PBEsol on r2SCAN geometries run on WC in P-6m2, #187, Zn impurity, rich limits set by the pure elements or spontaneous vacancies, ignoring other compounds (remark: the same calculation in r2SCAN missed its lab check) finished: equilibrium activation energy for diffusion by the W vacancy mechanism, relative to its most stable site (W-rich limit) = 9.47 eV, equilibrium activation energy for diffusion by the C vacancy mechanism, relative to its most stable site (W-rich limit) = 5.88 eV, equilibrium activation energy for diffusion by the W vacancy mechanism, relative to its most stable site (C-rich limit) = 8.98 eV, equilibrium activation energy for diffusion by the C vacancy mechanism, relative to its most stable site (C-rich limit) = 7.35 eV
optB86b-vdW on r2SCAN geometries run on W2C in P-31m, #162, Pt impurity, rich limits set by the pure elements or spontaneous vacancies, ignoring other compounds (remark: the same calculation in r2SCAN missed its lab check) finished: equilibrium activation energy for diffusion by the W vacancy mechanism, relative to its most stable site (W-rich limit) = 4.24 eV, equilibrium activation energy for diffusion by the W vacancy mechanism, relative to its most stable site (C-rich limit) = 4.16 eV